DFT results

Task: estimate the SevenNet-0 (machine-learned potential) result for InScO₃ [R3̄c, no. 167].
Answer: bulk modulus 145 GPa